| Crystal | Symmetry | System | measured | Theory | Remark | Result |
|---|---|---|---|---|---|---|
| ScW2Ge | Pmma | - | - | DFT (r2SCAN) | - | mean atomic volume 17.5 Å^3/atom |
| B2 VRu | Pm-3m | - | - | DFT (r2SCAN) | - | magnetic moment 0.40 μB per atom |
| FeS2V | C2/c | - | - | r²SCAN+rVV10 | - | compression modulus 99 GPa |
| C5HfW4 | R3m | (01-18) surface | - | DFT (r2SCAN) | - | γ_surf 3.19 J/m² |
| B8 manganese(II) oxide | - | - | MnO (Fm-3m): shear modulus 67.6 GPa (350 K); MnO (cubic, Fm-3m): Young's modulus 173 GPa (polycrystal, 293 K, isotropic average from single-crystal data) | r²SCAN+rVV10 | - | shear modulus 45 GPa; elastic modulus 125 GPa |
| Ca2MgS3 | Pnma | - | - | DFT (r2SCAN) | - | mass per unit volume 2.42 g/cm³; decomposition energy ΔEd (compound minus competing phases) 170 meV/atom; cohesive energy per atom 4.48 eV atom⁻¹ |
| N15O3W10 | Cm | - | - | hybrid DFT (HSE06) | - | theoretical energy band gap 0.87 eV |
| Fe16Mn7O32 | P-1 | - | - | r²SCAN+U | - | shear modulus 67 GPa; elastic modulus 176 GPa |
| ordered Hg0.5Zn0.5Te | P-4m2 | - | - | DFT (r2SCAN) | - | mass per unit volume 6.79 g/cm³; decomposition energy ΔEd (compound minus competing phases) 13 meV/atom; cohesive energy per atom 1.99 eV atom⁻¹ |
| BaCr2Te4 | Pnma | - | - | DFT (r2SCAN) | - | mass per unit volume 6.16 g/cm³; decomposition energy ΔEd (compound minus competing phases) 31 meV/atom; cohesive energy per atom 3.49 eV atom⁻¹ |
| Mg2N3Nb | R3c | (11-20) surface | - | DFT (r2SCAN) | - | γ_surf 1.63 J/m² |
| BeMg2N6Si3 | Cc | - | - | DFT (r2SCAN) | - | mass per unit volume 3.20 g/cm³; decomposition energy ΔEd (compound minus competing phases) 36 meV/atom; cohesive energy per atom 5.51 eV atom⁻¹ |
| Ta5Te28Y12 | C2/m | - | - | the learned potential PET-MAD, at its own relaxed structure and not DFT's | - | volume after relaxation with a machine learning potential 28.37 Å^3/atom; ML-potential energy of formation for structures optimised with the same potential -1.151 eV atom⁻¹; MLIP energy above competing phases (MLIP-relaxed structures) 139 meV/atom |
| FeNa2O3 | Cc | - | - | r²SCAN+U | - | ΔHf -1.63 eV atom⁻¹ |
| AlBiMnSc2 | P1 | - | - | r²SCAN+rVV10 | - | maximum magnetic moment on an individual atom 3.66 μB; magnetization 0.00 T; magnitude of the spin polarization at the Fermi level 0.00 %; lowest energy among non-FM spin configurations, referenced to FM -67 meV per magnetic atom |
| Cu5Sb3Th | Cmcm | compare: mixture | - | DFT (LDA) | - | DFT-LDA atomic volume 17.97 Å^3/atom; E_f (LDA) -0.137 eV atom⁻¹ |
| Cr5O9 | C2/c | - | - | r²SCAN+U | - | shear modulus 117 GPa; elastic modulus 298 GPa |
| CrF7Sn | Cmme | - | - | r²SCAN+U+rVV10 | - | theoretical energy band gap 2.96 eV |
| FeMgNiSe4Sn | Pmm2 | - | - | r²SCAN+rVV10 | - | mass per unit volume 5.50 g/cm³; decomposition energy ΔEd (compound minus competing phases) 65 meV/atom; cohesive energy per atom 3.85 eV atom⁻¹; total density of states (TDOS) at EF 0.42 per eV per atom |
| C2MnMo3 | Pc | (11-1) surface | - | DFT (r2SCAN) | - | γ_surf 2.44 J/m² |
| VO2 (vanadium dioxide) | Pbcn | - | - | r²SCAN+U | not an altermagnet | current spin polarization P (maximized over direction) 0.00 %; maximal altermagnetic spin-splitting energy 0.00 eV; average AM spin splitting 0.000 eV |
| C2Sc5 | P6_3/mmc | - | - | DFT (r2SCAN) | - | mean atomic volume 18.8 Å^3/atom |
| C4FeSc3 | Immm | - | - | DFT (r2SCAN) | - | compression modulus 171 GPa |
| CoTe5Ti2 | P-3m1 | - | - | r²SCAN+rVV10 | - | mean atomic volume 25.6 Å^3/atom |
| AlGeZr6 | Cm | - | - | DFT (r2SCAN) | the magnetic order is undecided | magnetic moment 0.00 μB per atom |
| Ca4Cr6LiO26Sr6 | P-3 | (01-11) surface | - | DFT (r2SCAN) | - | γ_surf 0.68 J/m² |
| Pd2SnRuTe6 | P21/c | - | - | r²SCAN+rVV10 | - | mean atomic volume 24.2 Å^3/atom |
| B4F16KRb3 | Pm | (210) surface | - | DFT (r2SCAN) | - | γ_surf 0.16 J/m² |
| Mg12Ni3O16 | I4/mmm | - | - | r²SCAN+U | - | mass per unit volume 4.11 g/cm³; decomposition energy ΔEd (compound minus competing phases) 19 meV/atom |
| InSb2Sc | Pm | - | - | r²SCAN+rVV10 | - | mean atomic volume 29.6 Å^3/atom |
| ZrSnO4 | Cmmm | - | - | DFT (r2SCAN) | - | shear modulus 98 GPa; elastic modulus 254 GPa |
| Au2F6O2 | C222_1 | - | - | r²SCAN+rVV10 | - | mass per unit volume 5.58 g/cm³; decomposition energy ΔEd (compound minus competing phases) 23 meV/atom; cohesive energy per atom 2.78 eV atom⁻¹ |